Simulation summary

Crystal  Method  Remark  Binding energy of the free neutral atom to the sheet (positive if bound) [eV]
single Ti atom adsorbed on a suspended 2H-MoTe2 monolayer  rev-vdW-DF2  the same atoms are lower as another defect; not checked against measurements  2.06